First-principles data

## Ru3CoAl6 in P3m1, -0.5% uniaxial strain along [1-100]
SevenNet-l3i5 (machine-learned potential) results
strain energy: 0.127 meV per atom
longitudinal stress in uniaxial tension (+) or compression (−): -0.546 GPa